AM05 gives Rh (space group P63/mmc) a density of states within about 0.2 eV of the Fermi energy of 1.457 states/eV per atom.